bare Cu(111), MoO2Cl2 adsorbed, 0.88 nm² cell / r2SCAN+rVV10 / shortest distance from the molecule's Mo to the surface's Cu: 2.62 Å / shortest distance from the molecule's O to the surface's Cu: 2.05 Å / shortest distance from the molecule's Cl to the surface's Cu: 2.49 Å / elongation of the molecule's most stretched Mo-Cl bond on adsorption: 16 % / net Bader charge of the adsorbed molecule: -0.77 e
gaseous Mo(NtBu)H2, name: (tert-butylimido)dihydridomolybdenum / binary-encounter-Bethe (BEB) theory on Hartree-Fock orbitals with an ωB97M-V threshold (remark: not checked against measurements; Hartree-Fock's electronic state may differ from DFT's) / total electron-impact ionization cross section at 70 eV: 17.5 Å² / total electron-impact ionization cross section at 100 eV: 17.1 Å² / total electron-impact ionization cross section at 200 eV: 13.6 Å² / total electron-impact ionization cross section at 500 eV: 8.02 Å² / total electron-impact ionization cross section at 1000 eV: 4.87 Å²
CHC on Si-terminated TiSi(210) (b < c < a setting) / optB88-vdW//rev-vdW-DF2 (remark: the same calculation in rev-vdW-DF2 missed its lab check) / formation energy (against CH4(g) and H2(g)): 2.79 eV
the reaction CH3CH2CH3* → CH3CH2CH2* + H* on Al/Sc-terminated Al3Sc(111) / harmonic transition-state theory on r2SCAN+rVV10//rev-vdW-DF2 (remark: the same calculation in rev-vdW-DF2 missed its lab check on barriers) / log10 of the forward rate constant in s⁻¹ (200 °C): -0.8 / log10 of the forward rate constant in s⁻¹ (300 °C): 1.4 / log10 of the forward rate constant in s⁻¹ (400 °C): 3.0 / log10 of the backward rate constant in s⁻¹ (300 °C, per site at unit coverages): 1.9 / log10 of the reaction probability per collision from the gas (300 °C): -10.6
W/m-HfO<sub>2</sub>(-111) (single adatom, clean surface), unreacted with the surface / r2SCAN+rVV10 (remark: this method missed its lab check; rests on an intact structure that is metastable against reacting with the surface) / binding energy against the free atom (positive if bound): 2.27 eV
yttrium-doped Hf<sub>0.5</sub>Zr<sub>0.5</sub>O<sub>2</sub> in the polar Pca2_1 phase, Y on 6.25% of cation sites with compensating V_O on 1.56% of O sites, (111) film at +3% biaxial strain, one quasi-random Hf15Zr15Y2O63 cell / r2SCAN+rVV10 (remark: not checked against measurements) / mean static permittivity (at fixed strain): 29.7 / static permittivity normal to the film (at fixed strain): 28.2 / mean optical permittivity: 4.79 / static permittivity along the long axis a (at fixed strain): 21.6 / static permittivity along b (at fixed strain): 30.3 / static permittivity along the polar axis c (at fixed strain): 37.0
N<sub>2</sub> on the bare tungsten (110) surface, coverage 0.88 per nm², intact / RPBE / shortest bond from adsorbate N to surface W: 2.08 Å
bare beta-Si<sub>3</sub>N<sub>4</sub>(0001), etch step *NH2 + *NH → *N + NH3(g) (NH3 forming from NH2 and a neighbouring NH; once the site has reacted with 3 HF), 1.50 nm² cell / r2SCAN+rVV10 (remark: the initial surface may have a lower form; the surface is metastable, as it has a lower form) / zero-point correction to the activation barrier: -0.15 eV / zero-point correction to the reaction energy (to the separated products): -0.17 eV
orthorhombic B1 Ti1 [#62], averaged over orientations, single crystal with fully diffuse surfaces / r2SCAN + a Boltzmann size-effect model (remark: not checked against measurements; its bulk resistivity comes from a calculation that missed its lab check) / square-wire resistivity at 295 K (5 nm wide): 46.3 μΩ cm / square-wire resistivity at 295 K (10 nm wide): 32.3 μΩ cm / square-wire resistivity at 295 K (20 nm wide): 25.3 μΩ cm / square-wire resistivity at 295 K (50 nm wide): 21.4 μΩ cm
InGaZnO<sub>4</sub> in a low-density amorphous state at 5.53 g/cm³, Zn atom (with a share of the trapped electrons; neighbours O at 1.96, 2.09 and 2.34 Å; nearest metal Zn at 2.49 Å; 2.47 Å from the defect) at interstitial H (charge -1; as a hydroxyl; nearest metals Ga at 2.4 Å, Zn at 2.5 Å, Zn at 2.5 Å, Zn at 2.9 Å and Ga at 3.1 Å) / LAK ΔSCF on r2SCAN geometries (remark: not checked against measurements; a learned potential made the glass; it may ionize in a larger cell; metals trap two of the electrons, and in HSE06 such forms are almost never as stable as charge +1; includes a lasting rearrangement of the glass; without the cell's charged background, about 0.2 eV higher per unit of positive charge) / core-level Zn 2p binding-energy shift (relative to its element's mean in the defect-free film): -0.22 eV
amorphous indium gallium zinc oxide with an atomic ratio of In:Ga:Zn = 1:1:4, Zn atom (bonded to 5 O; 2.49 Å from the defect) at interstitial H (charge +1; as a hydroxyl; nearest metals In at 2.5 Å, Zn at 2.5 Å, Zn at 2.5 Å, Zn at 2.7 Å and In at 2.8 Å) / LAK on r2SCAN geometries (remark: such values missed their lab check; a learned potential made the glass; includes a lasting rearrangement of the glass) / quadrupole coupling C_Q of ⁶⁷Zn: 17.8 MHz
α-quartz SiO<sub>2</sub>, (Na<sub>i</sub>–C<sub>Si</sub>) defect complex, charge +1, C1 symmetry, local vibrational mode: the 3rd highest of 5, in a phonon gap / DFT (r2SCAN) (remark: its lab check passed, but had no case like this) / harmonic wavenumber: 954 cm-1 / harmonic wavenumber (¹³C in place of ¹²C at the defect's C): 941 cm-1 / harmonic wavenumber (¹⁸O in place of ¹⁶O at an O 1.36 Å from the defect's C): 943 cm-1
second transition state in the aqueous oxidation of the Si-Si bond of Si(SiH3)3-SiH3 (a cluster model of silicon) by HO2⁻, 3 further explicit waters, etchant at 1 mol/L, multistep oxidation; at this point: Si-Si breaks / ωB97M-V/SMD//B3LYP-D4 / Si-Si Wiberg bond order (bond to the leaving group): 0.23 / intrinsic atomic orbital charge on the central Si: -0.45 e / intrinsic atomic orbital charge on the leaving Si: 0.91 e
nickel-doped HfO<sub>2</sub> in the polar Pca2_1 phase, Ni on 3.12% of cation sites with compensating V_O on 1.56% of O sites, stress-free, one quasi-random Hf31NiO63 cell, uniform polarization reversal through the tetragonal structure / r2SCAN+rVV10 (remark: the tetragonal structure is distorted) / volume per cation site (at the transition state): 33.08 Å³ / calculated band gap (at the transition state): 3.01 eV
bare Co(0001), ordered monolayer of the phosphonic acid C4H11O3P (R-PO(OH)2 → RPO3* + H2, R = butyl), 4.76 molecules per nm², 1 per cell / r2SCAN+rVV10 on rev-vdW-DF2 geometries (remark: not checked against measurements; uncertain by about 0.2 μB) / change in the ferromagnetic slab's spin moment on coating: 0.8 μB per molecule
Bi at the coincidence interface of Cu(111) with Ta-terminated WC-type TaN(0001), substituting on the most compressed Cu site, one solute atom per 0.66 nm², matched at 4:3 surface cells, rotated by 30°, TaN strained by -0.6% and -0.6% / DFT (r2SCAN) (remark: not checked against measurements; an idealized interface, with no sites tried inside the TaN) / segregation energy from a substitutional site in bulk Cu (negative if bound): -0.04 eV
amorphous Al2O3 with 7.2 OH per nm², reaction [C6H6N]* + Mo(MeCp)(CO)2(NO) → [C6H6N]Mo(MeCp)(CO)(NO)* + CO (Mo(MeCp)(CO)2(NO) = dicarbonyl(methylcyclopentadienyl)(nitrosyl)molybdenum) at a full inhibitor layer of aniline (bound by aniline + OH* → C6H6N* + H2O; 4.5 per nm²), less one molecule per cell,, 1.11 nm² cell, gas at 10 Pa / transition-state theory on r2SCAN+rVV10 (remark: not checked against measurements; an unconfirmed saddle; one patch of a glass that a learned potential made; the slab has a lower form; with estimated vibrations) / log10 of the net rate per site in s⁻¹, ignoring competing reactions (150 °C): -21.3 / log10 of the net rate per site in s⁻¹, ignoring competing reactions (250 °C): -17.8 / log10 of the net rate per site in s⁻¹, ignoring competing reactions (350 °C): -15.3
gas-phase reaction Hf(N(CH3)2)3Cp + C6H5OH → Hf(OC6H5)(N(CH3)2)3 + CpH, second reactant: a molecular model of a phenolic hydroxyl; surface modeled: an oxidised carbon mask, or a resist / PW6B95-D3(BJ)//ωB97X-D3(BJ) (remark: not checked against measurements) / reaction enthalpy at 298 K: 9.6 kJ/mol
gas-phase reaction Sc(triaz)3 → Sc(triaz)2 + triaz, triaz: 1,3-diisopropyltriazenido / r2SCAN-D4//PBE0-D3(BJ) (remark: not checked against measurements; the functionals disagree widely) / bond dissociation enthalpy at 298 K: 409.8 kJ/mol
the gas-phase dissociative ionization e⁻ + AsH(tBu) → AsH + tBu⁺ + 2 e⁻ / B2GP-PLYP-D3(BJ)//ωB97X-D3(BJ) (remark: not checked against measurements) / thermochemical threshold energy at 0 K: 8.92 eV
adsorbate-free Ru(0001) against model SiOCH (methylated a-SiO<sub>2</sub>, 2.8 Si-bound CH<sub>3</sub> and 1.4 OH per square nanometre), initial uptake of tricarbonyl(trimethylenemethane)ruthenium after the inhibitor benzotriazole (100 Pa; a layer with a one-molecule gap in each cell wherever it stays), precursor at 10 Pa / transition-state theory on r2SCAN+rVV10 (no better than guessing on published processes) (remark: this method missed its lab check on sticking probabilities; first steps on ideal surfaces, not a film's selectivity; one patch of a glass that a learned potential made; the limits are for a further step that takes 1 s or no time; the slab may have a lower form; this approach missed its lab check on selectivity; uptake on Ru(0001) may be too high; uptake on SiOCH may be too low) / lower limit of log10 of the uptake rate on Ru(0001) over that on SiOCH (250 °C): 9.7 / lower limit of log10 of the uptake rate on Ru(0001) over that on SiOCH (350 °C): 8.9 / upper limit of log10 of the uptake rate on Ru(0001) over that on SiOCH (250 °C): 11.1 / upper limit of log10 of the uptake rate on Ru(0001) over that on SiOCH (350 °C): 12.2
gaseous Ta(NEt)Br3⁻, doublet, anion of: tribromo(ethylimido)tantalum / ωB97X-D3(BJ) / largest Br-Ta-N angle: 113 degrees
Si–O bond cleavage by aqueous OH⁻ at Si(OH)<sub>2</sub>-O in the Si(OH)<sub>2</sub>O(SiH<sub>2</sub>O)<sub>2</sub> ring (a cluster model of strained SiO<sub>2</sub>), 3 further explicit waters, etchant at 1 mol/L, associative path / ωB97M-V/SMD//B3LYP-D4 (remark: this method missed its lab check) / Gibbs energy barrier at 25 °C (largest rise from the reactants or any minimum reached first): 57.4 kJ/mol / log10 of the Eyring rate per bond in s⁻¹ (25 °C, 1 mol/L of etchant): 2.7 / log10 of the second-order Eyring rate constant per bond in L mol⁻¹ s⁻¹ (25 °C, dilute limit): 5.7
the gas-phase dissociative ionization e⁻ + ScCl2(OEt) → ScCl(OEt) + Cl⁺ + 2 e⁻ / ωB97M-V//ωB97X-D3(BJ) (remark: not checked against measurements) / thermochemical threshold energy at 0 K: 18.22 eV
CH<sub>4</sub> adsorption on Si<sub>0.5</sub>Ge<sub>0.5</sub>(100), each dimer OH-terminated at Si and H-terminated at Ge, in an alternating (zigzag) arrangement along the row, coverage 0.82 per nm², intact / ωB97M-V//r2SCAN+rVV10 (remark: not checked against measurements; one random arrangement of the alloy) / adsorption energy (negative if bound): -0.17 eV
gaseous Ru(O)H⁺, cation of: hydridooxoruthenium / ωB97M-V//ωB97X-D3(BJ) (remark: a ground state's spin is unsure) / ground-state spin multiplicity: 3
[Al(C<sub>5</sub>H<sub>7</sub>O<sub>2</sub>)(H<sub>2</sub>O)<sub>4</sub>]2+ in water, octahedral, singlet, ligand bound by 2 carbonyl O; ligand, in any protonation state: acetylacetonate / B3LYP-D4/C-PCM with no outer waters / shortest bond length from Al to the ligand's carbonyl O: 1.836 Å / longest bond length from Al to the ligand's carbonyl O: 1.844 Å / shortest bond length from Al to water: 1.916 Å / longest bond length from Al to water: 1.946 Å
Al(C<sub>2</sub>H<sub>5</sub>)<sub>2</sub>Br* dissociation to Al(C<sub>2</sub>H<sub>5</sub>)Br* + C<sub>2</sub>H<sub>5</sub>* on Al<sub>3</sub>Ti(110)-Al / harmonic transition-state theory on rev-vdW-DF2 (remark: this method missed its lab check on barriers; no saddle, as the path falls straight to the products; a reactant or product has no intact minimum) / log10 of the backward rate constant in s⁻¹ (300 °C, per site at unit coverages): 10.7
gamma-InSe, Ge<sub>Se</sub> center, on the 3a site with 3 In neighbours at a mean 2.65 Å / hybrid DFT (HSE06) / transition level above valence band (0/-1): 0.65 eV / transition level below conduction band (0/-1): 0.50 eV
4H-SiC [#186], (O<sub>i</sub>–H<sub>i</sub>) defect complex, in its lowest form at each charge / hybrid DFT (HSE06) (remark: not checked against measurements) / transition level above the valence band top at a hydrostatic volume change of -1.5% (+1/-1): 2.433 eV / transition level above the valence band top at a hydrostatic volume change of +1.5% (+1/-1): 2.405 eV / transition level above the valence band top at +2% biaxial strain in the (001) plane (+1/-1): 2.263 eV / transition level above the valence band top at -1% strain under uniaxial stress along [100] in the most favourable orientation (+1/-1): 2.346 eV / transition level above the valence band top at +1% strain under uniaxial stress along [100] in the most favourable orientation (+1/-1): 2.364 eV
monoclinic (P21/c) Hf0.5Zr0.5O2 with Sn on 6.25% of the cation sites and uncompensated vacancies on 3.12% of the O sites, stress-free, one quasi-random Hf15Zr15Sn2O62 cell / r2SCAN+rVV10 (remark: not checked against measurements) / mean static permittivity (at fixed strain): 19.8 / mean optical permittivity: 4.94 / lowest principal static permittivity (at fixed strain): 16.6 / middle principal static permittivity (at fixed strain): 20.6 / highest principal static permittivity (at fixed strain): 22.1
rhombohedral Li1 Nb1 O3 [#161], LiNbO3-type structure, in hydrostatic tension / DFT (r2SCAN) (remark: past the first instability in r2SCAN) / strain energy (at 4.5% mean linear strain): 52.5 meV/atom / strain energy (at 5% mean linear strain): 62.6 meV/atom / strain energy (at 5.5% mean linear strain): 72.8 meV/atom / strain energy (at 6% mean linear strain): 83.5 meV/atom / strain energy (at 7% mean linear strain): 104.4 meV/atom / strain energy (at 8% mean linear strain): 124.9 meV/atom